First-principles data

Crystal & System & Functional & Result \\
\hline
[Sr(C$_{2}$H$_{4}$NO$_{2}$)(OH)(H$_{2}$O)$_{6}$] in water & distorted dodecahedral, singlet, ligand bound by 1 carboxyl O; ligand, in any protonation state: glycinate & ωB97M-V/SMD//B3LYP-D4 with no outer waters & intrinsic atomic orbital charge on Sr 1.79 e; intrinsic atomic orbital charge on the glycinate ligand -0.73 e; mean intrinsic atomic orbital charge per water ligand -0.06 e; intrinsic atomic orbital charge on the hydroxide ligand -0.72 e; intrinsic atomic orbital charge on the most positive H 0.424 e \\
[Sr(C$_{4}$H$_{5}$O$_{6}$)(H$_{2}$O)$_{7}$]⁺ in aqueous solution & dodecahedral, singlet, ligand bound by 1 carboxyl O, protonated at alcohol O ×2 and carboxyl O; ligand, in any protonation state: L-tartrate & ωB97M-V/SMD//B3LYP-D4 with no outer waters & intrinsic atomic orbital charge on Sr 1.78 e; intrinsic atomic orbital charge on the L-tartrate ligand -0.84 e; mean intrinsic atomic orbital charge per water ligand 0.01 e; intrinsic atomic orbital charge on the most positive H 0.424 e \\